DFT results

compound & symmetry & case & theory & remark & Voronoi atomic spin population ρ [electrons] & s-orbital spin population in the atom's PAW sphere [electrons] & integrated p spin density inside the atomic PAW sphere [electrons] & d-projected spin magnetization within the atom's PAW sphere [electrons] \\
\hline
HfO2 & Pca21 & F on O's site next to F on O's site, charge +1, spin 1/2, on the O site with 3 Hf at a mean 2.10 Å and the O site with 3 Hf at a mean 2.10 Å, about C1 symmetry, nucleus: Hf with 7 O at 2.05 to 2.23 Å, 3.34 Å from the atom with the most spin & HSE06 & this charge is never the stable one; the electron may be partly the host's own & 0.018 & 0.001 & 0.001 & 0.016 \\